First-principles data

Within harmonic transition-state theory on r2SCAN+rVV10//rev-vdW-DF2, surface decomposition of CH3CHCH3* to CH3CCH3* + H* on the Si termination of tetragonal-phase WSi2(112) (remark: the same calculation in rev-vdW-DF2 missed its lab check on barriers; the barrier may be too low, as DFT didn't follow the whole path) is found to have a log10 of the forward rate constant in s⁻¹ at 200 °C of -3.6, a log10 of the forward rate constant in s⁻¹ at 300 °C of -0.8, a log10 of the forward rate constant in s⁻¹ at 400 °C of 1.2 and a lg(k_rev/s⁻¹) at 300 °C, site-normalised, unit coverages of 3.7. gaseous Ir(C5Me5)(C2H4) (name: (ethylene)(pentamethylcyclopentadienyl)iridium) was studied in binary-encounter-Bethe (BEB) theory on Hartree-Fock orbitals with an ωB97M-V threshold (remark: not checked against measurements; Hartree-Fock's electronic state may differ from DFT's), where its maximum total electron-impact ionization cross section equals 35.5 Å² and its peak position of the electron-impact ionization cross section equals 74 eV. Within detailed balance with unit sticking on r2SCAN+rVV10//rev-vdW-DF2, AlH2(CH3) adsorbed on Al-terminated γ-TiAl(110) (remark: the same calculation in rev-vdW-DF2 missed its lab check on binding energies; the slab's lower magnetic state isn't used) is found to have a log10 of the rate constant for desorption in s⁻¹ at 200 °C of -6.5, a log10 of the rate constant for desorption in s⁻¹ at 300 °C of -2.4 and a log10 of the rate constant for desorption in s⁻¹ at 400 °C of 0.4. Within r2SCAN-D4/SMD//B3LYP-D4, Si–Si bond cleavage in the silicon cluster model SiH2(SiH3)-SiH3 by HF and H3O⁺ in aqueous solution (extra explicit H2O: 3, etchant: 1 mol/L, preassociated, pathway: direct, no adduct) (remark: this method missed its lab check) is found to have a G_rel of the reactant complex (RC) at 25 °C, with the infinitely separated reactants set to zero of 33.7 kJ mol⁻¹, a Gibbs free energy of the transition state (Si–F formation, Si–Si cleavage and 3 H transfers) relative to the separated reactants at 25 °C of 138.8 kJ mol⁻¹ and a ΔG of the product complex vs. separated reactants (25 °C) of -29.4 kJ mol⁻¹. Within r2SCAN+rVV10, Al–Si co-doped polar o-phase HfO2 (Pca2_1) with Al on 6.25% and Si on 3.12% of cation sites, compensated by vacancies on 1.56% of O sites (unstressed, disorder represented by a single Hf29Al2SiO63 quasirandom cell) (remark: not checked against measurements) is found to have a mean optical dielectric constant of 4.59. An In atom (neighbours O at 2.10, 2.16, 2.16 and 2.24 Å; nearest metal Zn at 3.01 Å; 2.1 Å from the defect) with the most spin in its sphere at an O vacancy (charge +1; the missing O was bonded to 3 In and 1 Zn; nearest metals Zn at 1.7 Å, In at 2.1 Å, In at 2.4 Å, In at 2.7 Å and In at 3.4 Å) in a-InGaZnO (In:Ga:Zn = 3:1:2) was studied in LAK on r2SCAN geometries (remark: a learned potential made the glass; it may ionize in a larger cell; this form is never the stable one in HSE06), where its site-projected s spin magnetisation (PAW sphere) equals 0.113 electrons, its on-site p spin magnetisation within the PAW radius equals 0.073 electrons and its d-projected spin population within the atomic PAW sphere equals 0.002 electrons. Within transition-state theory on CCSD(T)//PBE0-D3(BJ) with Lindemann falloff, the gas-phase reaction SiCl3OCH(CH2N(CH3)2)(CH3) → CH3CHCHN(CH3)CH3 + SiCl3OH (remark: the same calculation in ωB97M-V missed its lab check on main-group rates) is found to have a log10 of the rate constant in s⁻¹ at 300 °C in 100 Pa of N2 of -7.4. Within r2SCAN meta-GGA, cleavage along the (110) plane of MgO in Fm-3m, no. 225 (cleaved between atomic layers 1.48 Å apart, each surface terminated by both Mg and O) is found to have an energy per unit area to pull the two half-crystals rigidly apart by 1.05 Å of 3.070 J/m^2, an energy per unit area to pull the two half-crystals rigidly apart by 1.4 Å of 3.892 J/m^2, an energy per unit area to pull the two half-crystals rigidly apart by 1.9 Å of 4.621 J/m^2, an energy per unit area to pull the two half-crystals rigidly apart by 2.6 Å of 5.100 J/m^2, an energy per unit area to pull the two half-crystals rigidly apart by 3.6 Å of 5.321 J/m^2 and a decohesion energy for complete rigid separation of 5.388 J/m^2. Within ωB97M-V/SMD//B3LYP-D4, the aqueous cleavage of the Si-N bond of Si(NH2)3-NHSi(NH2)3 (a cluster model of silicon nitride) by acid hydrolysis with H3O⁺ (3 further explicit waters, etchant at 1 mol/L, associative path) (remark: this method missed its lab check; the change with temperature is unreliable; probably overstates the barrier, as another protonated group would leave first; another path, with a much lower barrier, may be taken instead; ωB97M-V's Si-N barriers are far below those from measured etch rates) is found to have an effective activation Gibbs energy at 80 °C (maximum rise above the lowest preceding minimum, reactants included) of 59.5 kJ mol⁻¹, a log10(k_Eyring/s⁻¹) per bond at 80 °C with 1 mol/L etchant of 4.1, an effective activation Gibbs energy at 160 °C (maximum rise above the lowest preceding minimum, reactants included) of 59.0 kJ mol⁻¹ and a log10(k_Eyring/s⁻¹) per bond at 160 °C with 1 mol/L etchant of 5.8. Within ωB97M-V, the gas-phase reaction Zr(MeCp)2Me(OMe) + NH3 → Zr(MeCp)2Me(NH2) + MeOH (remark: not checked against measurements; the saddle lies below the separated products; the barrier from the reactants' complex may be much higher) is found to have a ΔH‡ (298 K), one step, relative to separated reactants of 63.5 kJ mol⁻¹, a one-step Gibbs free energy barrier at 298 K and 1 bar relative to the separated reactants of 116 kJ mol⁻¹, a one-step Gibbs free energy barrier at 500 K and 1 bar relative to the separated reactants of 151 kJ mol⁻¹, a one-step Gibbs free energy barrier at 700 K and 1 bar relative to the separated reactants of 187 kJ mol⁻¹ and a S(TS) − ΣS(separated reactants) at 298 K and 1 bar, one step of -175 J/(mol K). Within HSE06 + transition-state theory with r2SCAN prefactors, an O vacancy holding one H in amorphous In-Ga-Zn oxide (In:Ga:Zn = 2:3:1) (mean over sites) (remark: a learned potential made the glass; not checked against measurements; in r2SCAN it would probably ionise first at some sites) is found to have a log10 k_hop(100 °C) in s⁻¹, minimum-E_a transfer of H from a metal cation to a lattice oxygen giving OH, charge state +1 of -3.2, a log10 k_hop(250 °C) in s⁻¹, minimum-E_a transfer of H from a metal cation to a lattice oxygen giving OH, charge state +1 of 1.4 and a log10 k_hop(400 °C) in s⁻¹, minimum-E_a transfer of H from a metal cation to a lattice oxygen giving OH, charge state +1 of 4.1. Within HSE06 on r2SCAN geometries, a Zn atom (neighbours O at 1.92, 1.94 and 1.96 Å; nearest metal Zn at 2.75 Å; 1.72 Å from the defect) at an O vacancy (charge +1; the missing O was bonded to 2 In and 2 Zn; nearest metals Zn at 1.7 Å, In at 2.3 Å, In at 2.8 Å, Zn at 3.1 Å and Ga at 3.1 Å) in a-InGaZnO (In:Ga:Zn = 1:1:2) (remark: not checked against measurements; a learned potential made the glass; it may ionize in a larger cell; the isotropic part lacks core polarization; this form is never the stable one in HSE06) is found to have a Fermi contact term a_iso for ⁶⁷Zn of 191 MHz, a principal ⁶⁷Zn hyperfine coupling constant of smallest magnitude of 181 MHz, an intermediate-magnitude principal component of the zinc-67 hyperfine interaction of 183 MHz and a ⁶⁷Zn hyperfine tensor eigenvalue of greatest magnitude of 208 MHz. Ru growth on Ru(0001) by thermal ALD with an EBBDRu/O3/H2 pulse sequence (doses: 10 Pa for 2 s then 100 Pa for 10 s then 100 Pa for 10 s, with 5 s purges, PhEt: ethylbenzene) was studied in a mean-field microkinetic model on rev-vdW-DF2 (worse than guessing on published processes) (remark: this model missed its lab check; the precursor already loosens a ligand as it lands; the model has no sink for the precursor's carbon, so any that stays limits growth; self-limited growth), where its net Ru GPC at 200 °C equals 1.7 atoms/nm² and its net Ru GPC at 400 °C equals 1.7 atoms/nm². The reaction Hf* + 4 F* + Al(CH3)3(g) → HfF3(CH3)(g) + AlF(CH3)2(g) at the added Hf atom (originally bonded to 6 F) on HfF4(100) with an extra HfF4 formula unit (1.52 nm² surface cell) was studied in ωB97M-V//r2SCAN+rVV10 (remark: r2SCAN+rVV10 missed its lab check on which materials etch), where its energy of the overall reaction per atom removed equals 2.25 eV. Within HSE06 on r2SCAN+rVV10 geometries, substitutional Al on the Hf site at the 90° head-to-tail (011) domain wall of orthorhombic Pca2_1 HfO2 (twin variants related by abc → acb, charge state -1, defect coordinates (0.5, 0.5, 0) referred to the paraelectric parent cell, one defect in 74 Å² of wall, wall moves by O displacements within the original cation tetrahedra) (remark: not checked against measurements) is found to have a ΔE‡ for motion of the undefected domain wall, same area of wall of 0.060 eV. Within r2SCAN+rVV10, rock salt AlN with Mg on 16.7% of the cation sites and Hf on 16.7% of the cation sites (stress-free, one quasi-random Al32Mg8Hf8N48 cell) (remark: the same calculation in HSE06 missed its lab check) is found to have a theoretical VBM–CBM gap (counting any defect levels) of 2.2 eV. the reaction 2 Ni(iPr-dad)2(g) + 1/2 Si2Cl6(g) → Ni2Si(s) + 4 CH3CHCH2(g) + 4 CH3CN(g) + 4 C2H2(g) + 4 HCN(g) + 13/2 H2(g) + 3 HCl(g) (iPr-dad: 1,4-diisopropyl-1,4-diazabutadiene) was studied in rev-vdW-DF2 (remark: this method missed its lab check, putting depositions too far uphill), where its E_elec(products) − E_elec(reactants) equals 24.85 eV, its Gibbs free energy of reaction at 200 °C and 1 bar partial pressure of each gas equals 4.33 eV, its Gibbs free energy of reaction at 300 °C and 1 bar partial pressure of each gas equals 0.69 eV and its Gibbs free energy of reaction at 400 °C and 1 bar partial pressure of each gas equals -2.95 eV. S in place of one Si atom in the top plane of the Si-terminated MnP-type RhSi(011) surface (lattice parameters b < a < c) was studied in RPBE on rescaled rev-vdW-DF2 geometries (remark: the same calculation in rev-vdW-DF2 missed its lab check on pure metals), where its reaction energy for substituting S for Si, consuming H2S(g) and releasing H2(g) and Si(s) equals 0.27 eV. A C atom (bonded to 3 H and C; the lower in binding energy of 2 such; one of 4 alike) of gaseous tris(isopropylcyclopentadienyl)lanthanum (La(iPrCp)3) (molecule in vacuo) was studied in r2SCAN+rVV10, where its C-H bond distance equals 1.09 Å and its C-C bond distance equals 1.53 Å. Within r2SCAN meta-GGA, O at the Σ5 (001) twist grain boundary in fcc Rh (substituting for Rh, 1.38 solute atoms per nm²) (remark: the solute changed the boundary's structure) is found to have a nearest-neighbour O–Rh spacing (minimum) of 1.99 Å, a net atomic charge of the O solute from Bader analysis of -0.86 e and an expansion normal to the boundary relative to the clean boundary of -0.03 Å. Within PBEsol ΔSCF on r2SCAN+rVV10 geometries, a C atom (in C3H5O2; bonded to 3 H and C) of reacted EtCOOH (split into C3H5O2 (on Hf) and H (on O)) on hydroxylated monoclinic HfO2(-111), with 2.3 terminal OH and 2.3 bridging OH per nm² (coverage 0.76 per nm²) (remark: its lab check passed, but had no case like this; other products may be lower) is found to have a C 1s core-electron binding energy (CEBE) from the adsorbate-free substrate's vacuum level on a scale anchored to one measured line of 290.26 eV. Within PBEsol ΔSCF on HSE06+D3(BJ) geometries, an O atom (bonded to 4 Hf at 2.06 to 2.44 Å; 4.2 Å from the defect's centre; 4.0 Å into the amorphous HfO2 from the interface) at an O vacancy (charge +2; 6.1 Å into the amorphous HfO2 from the interface) in a stack of 1L MoS2 covered by amorphous HfO2 (remark: atoms' shifts narrowly missed their lab check; one small model of the interface; includes a wider rearrangement of the stack) is found to have an O 1s binding energy shift relative to the average inside the defect-free amorphous HfO2 of 0.61 eV, an initial-state part of ΔE_B(O 1s) w.r.t. the mean E_B of interior sites in amorphous HfO2 with the defect absent of 0.61 eV and a screening contribution to the O 1s binding-energy shift with respect to the average inside the a-HfO2 without the defect of 0.00 eV. Within transition-state theory on rev-vdW-DF2 on r2SCAN+rVV10 geometries, one H2 molecule in fluorosilicate glass (SiOF) with 7% F (modelled as Si36F8O68) (remark: not checked against measurements; the glass is a bond-switching model; uncertain by an order of magnitude or more; a real film may be far more permeable) is found to have a log10 permeability in mol/(m s Pa) at 25 °C (dilute-gas limit, median of 5 cells) of -17.7, a log10 permeability in mol/(m s Pa) at 200 °C (dilute-gas limit, median of 5 cells) of -15.8, a log10 permeability in mol/(m s Pa) at 400 °C (dilute-gas limit, median of 5 cells) of -14.8 and a log10 permeability in mol/(m s Pa) at 900 °C (dilute-gas limit, median of 5 cells) of -13.7. Hf_Al at the (111) SISF in Al3Sc in Pm-3m, no. 221 (R = 1/3[-1-12]) was studied in r2SCAN meta-GGA, where its local magnetic moment on Hf in the site adjacent to the fault plane equals 0.38 μ_B. Within HSE06 hybrid DFT, a Sn dopant on a Ga site neighboring a Ga vacancy in wurtzite GaN (total spin moment of 3 μB in the +1 charge state and 2 μB in the 0 charge state) (remark: the spin is unsure; such values missed their lab check) is found to have a Franck–Condon energy E_FC in final charge state +1, from the ground-state geometry of initial charge state 0 of 0.59 eV, a Huang–Rhys factor S for relaxation in charge state +1 from the geometry of charge state 0 of 16, an effective phonon energy at charge +1, +1/0 configuration coordinate of 32 meV, a Franck–Condon energy E_FC in final charge state 0, from the ground-state geometry of initial charge state +1 of 0.57 eV, a Huang–Rhys factor S for relaxation in charge state 0 from the geometry of charge state +1 of 15 and an effective phonon energy at charge 0, +1/0 configuration coordinate of 33 meV. Within ωB97M-V/SMD//B3LYP-D4, the third intermediate in the aqueous cleavage of the Si-N bond of Si(OH)3-N(SiH3)2 (a cluster model of silicon nitride) by two HF (3 further explicit waters, etchant at 1 mol/L, its parts already together, associative path; at this point: adduct) is found to have a bond order (Wiberg) of the Si–N linkage to the departing fragment of 0.42, a q_IAO(central Si) of 1.90 e, a leaving-nitrogen IAO charge of -1.09 e and a Si–F Wiberg index for the newly created bond of 0.59. An O atom (bonded to 2 In and 1 Ga; 2.94 Å from the defect) at interstitial H (charge +1; as a hydroxyl; nearest metals Ga at 2.3 Å, Ga at 2.5 Å, In at 3.2 Å, Ga at 3.4 Å and In at 3.5 Å) in a-InGaZnO4 (cooling rate 270 K/ps) was studied in r2SCAN meta-GGA (remark: such values missed their lab check; a learned potential made the glass; includes a lasting rearrangement of the glass), where its ¹⁷O NMR quadrupolar coupling parameter C_Q equals 4.76 MHz and its asymmetry parameter of the nuclear quadrupole interaction equals 0.72. Within r2SCAN+rVV10//rev-vdW-DF2, the reaction Ru(Cp)* + H* → Ru* + CpH* on Ru/Si-terminated CsCl-type RuSi(110) (remark: the same calculation in rev-vdW-DF2 missed its lab check; the saddle is only one stage's, and another may be higher; DFT didn't follow the whole path) is found to have an activation energy relative to the separately adsorbed reactants of 2.99 eV. gaseous SnO2 (name: tin dioxide) was studied in binary-encounter-Bethe (BEB) theory on Hartree-Fock orbitals with an ωB97M-V threshold (remark: not checked against measurements), where its electron-impact ionisation rate coefficient for Maxwellian electrons at kT = 2 eV equals 1.1e-16 m³/s, its electron-impact ionisation rate coefficient for Maxwellian electrons at kT = 3 eV equals 1.1e-15 m³/s, its electron-impact ionisation rate coefficient for Maxwellian electrons at kT = 5 eV equals 7.9e-15 m³/s and its electron-impact ionisation rate coefficient for Maxwellian electrons at kT = 10 eV equals 4.3e-14 m³/s. the Ti/o-ZrO2/Ti stack in short circuit ((111)-oriented Pca2_1 film, (0001)-oriented metal) (6 cation planes thick, hcp Ti strained to fit the film, single domain, polarization counted from cubic fluorite) was studied in PBEsol on r2SCAN+rVV10 geometries (remark: the same calculation in r2SCAN+rVV10 missed its lab check; the electrode is strained by up to 7.4%; an electrode reconstructed; an interface reacted; includes any change in the interface's bonding), where its ΔΦ_B for electrons (P away from electrode − P toward electrode) equals -0.08 eV. the gas-phase ligand-exchange reaction Nb(CH3)3Cl2 + Si2H6 → NbH(CH3)2Cl2 + CH3SiH2SiH3 was studied in ωB97M-V//ωB97X-D3(BJ), where its ratio of the Eckart tunneling-corrected to the uncorrected rate constant for the highest TS at 100 °C equals 1, its ratio of the Eckart tunneling-corrected to the uncorrected rate constant for the highest TS at 200 °C equals 1, its ratio of the Eckart tunneling-corrected to the uncorrected rate constant for the highest TS at 300 °C equals 1 and its ratio of the Eckart tunneling-corrected to the uncorrected rate constant for the highest TS at 400 °C equals 1. the 180° polarization domain wall on (10-10) in wurtzite-structure Al0.833Ca0.083Si0.083N (IDB*-type inversion domain wall (zigzag), one random occupation of a 216-site cell) was studied in r2SCAN+rVV10, where its d_mean(Al) inside a domain equals 1.902 Å, its d_mean(Ca) inside a domain equals 2.223 Å, its d_mean(Si) inside a domain equals 1.790 Å, its average bond length of Al at the domain wall equals 1.893 Å, its average bond length of Ca at the domain wall equals 2.252 Å and its average bond length of Si at the domain wall equals 1.789 Å.